Simulation summary

formula; space group; case; theory; result
Lu12Zr10GeSiO42; Cm; -; r2SCAN meta-GGA; "G-modulus 26 GPa; elastic modulus 73 GPa"
NaBa₄C₁₂H₈; P3m1, trigonal; -; r²SCAN+rVV10; net magnetic moment μ 0.00 μ_B/atom
NaSr2CrO4(SO4)(OH); P3121; -; DFT (PBEsol); "ρ_calc 3.57 g/cm3; energy above the convex hull of competing phases 44 meV atom⁻¹"
HfCo3B2; P6/mmm; (10-11) surface, no spin; r2SCAN meta-GGA; surface energy γ 3.10 J m-2
Ti2RuIr; P4/mmm; (111) surface; r2SCAN meta-GGA; E_vac − EF 4.50 eV
Zr₃Pt₂N₂; P6₃/mmc, hexagonal; -; r2SCAN meta-GGA; "ρ_calc 10.89 g/cm3; energy above the convex hull of competing phases 279 meV atom⁻¹; cohesion energy 6.76 eV per atom; density of states at the Fermi level 0.08 per eV per atom"
NdYGaAlO₆(1-12) slab; P-1, triclinic; -; r2SCAN meta-GGA; surface energy γ 1.37 J m-2
CuAu-ordered InAlAs2; P-4m2; interstitial H; the study of a defect (r²SCAN, against HSE06's band edges); defect formation energy (DFE) with EF at the center of the band gap, under defect-favoring growth conditions 1.92 eV